DFT results

PBEsol ΔSCF on r2SCAN+rVV10 geometries gives a surface O atom (bonded to Si, and to Hf of the adsorbate; 0.3 Å below the adsorbate-free surface's top heavy atom) beside the adsorbed product of the step O-H* + Hf(OMe)4 → O-Hf(OMe)3* + MeOH on α-cristobalite SiO2(101) surface with 4.9 single silanol groups per nm² (adsorbed at an areal density of 0.61/nm²) (remark: its lab check passed, but had no case like this; the product may have lower forms) an O 1s core-level binding energy (CLBE, from the surface's pre-adsorption vacuum level, aligned to one measured peak) of 536.96 eV and a binding energy offset of the oxygen 1s photoemission peak from the substrate's own peak of -0.99 eV.
HSE06 on r2SCAN geometries gives an O atom (bonded to 1 In and 3 Zn; 3.86 Å from the defect) at an O vacancy holding two H (charge 0; as two H on metals; the missing O was bonded to 2 In, 1 Ga and 1 Zn; nearest metals Ga at 1.7 Å, Zn at 2.1 Å, In at 2.5 Å, In at 2.8 Å and Ga at 2.9 Å) in low-density amorphous InGaZnO4 (5.53 g/cm³) (remark: such values missed their lab check; a learned potential made the glass) a nuclear quadrupole coupling constant C_Q of ¹⁷O of 2.25 MHz.
CCSD(T)//ωB97X-D3(BJ) predicts that the gas-phase dissociative electron attachment e⁻ + PMe → P⁻ + CH3 (remark: not checked against measurements) has a thermochemical onset at 0 K of 1.93 eV.
r2SCAN+rVV10 gives a gain peak (mostly the wag of NH2 bonded to N and Ru) in the infrared difference spectrum (after less before, reacting groups only, field normal to the surface, 20 cm-1 line width) of the step N2H4 → NHNH2* + H* (N2H4 dissociates at a bond to H) on pristine Ru(0001) (A_cell = 1.0 nm²) (remark: not checked against measurements; the product may have lower forms) a ΔIIR gained per cell (equal-height single line) of 22 km/mol.
ωB97M-V//ωB97X-D3(BJ) gives gaseous Al(O)H (name: hydridooxoaluminium) an O 2p contribution to the hole orbital after ionisation without geometry relaxation of 86 %, an Al 3p contribution to the hole orbital after ionisation without geometry relaxation of 12 % and a root-mean-square orbital radius r_rms of the electron removed by vertical ionization of 1.1 Å.
optB88-vdW//r2SCAN+rVV10 predicts that the reaction Ru(tmm)(CO)3 → Ru(tmm)(CO)2* + CO (Ru(tmm)(CO)3 = tricarbonyl(trimethylenemethane)ruthenium) at a full inhibitor layer of butylamine (bound by BuNH2 → C4H11N*; 1.7 per nm²) on amorphous Si3N4 with 4.3 NH2 and 4.3 NH per nm² (1.16 nm² cell) (remark: not checked against measurements; an unconfirmed saddle; its edge-sharing tetrahedra may be unusually reactive; one patch of a glass that a learned potential made; the reference layer relaxed to a lower form; the slab has a lower form) has a transition-state energy relative to the separated reactants of 0.85 eV, an activation barrier from the adsorbed state of 1.82 eV and a transition-state energy difference between the inhibited and uninhibited surfaces (inhibited − uninhibited, each at its best site) of 0.14 eV.
HSE06 + Boltzmann transport with a constant mean free path gives L10 PtZn (at the r2SCAN equilibrium geometry) (remark: not checked against measurements) a transverse ordinary magnetoresistance Δρ/ρ0 (three-axis mean, B × mean free path = 100 T·nm) of 0.39 %, a transverse ordinary magnetoresistance Δρ/ρ0 (three-axis mean, B × mean free path = 1000 T·nm) of 16 %, a longitudinal orbital MR (three-axis average, field × mean free path = 100 T nm) of 0.076 % and a longitudinal orbital MR (three-axis average, field × mean free path = 1000 T nm) of 1.7 %.
r2SCAN+rVV10 gives Al-doped polar orthorhombic ZrO2 (Pca2₁) with Al on 6.25% of cation sites and charge-compensating vacancies on 1.56% of O sites ((111) film with εxx = εyy = +1% in the film plane, one Zr30Al2O63 SQS supercell, homogeneous reversal via space group Pbcm, O atoms traversing the cation planes) a V/N_cation at the transition state of 33.38 Å^3 and a calculated band gap (at the transition state) of 3.77 eV.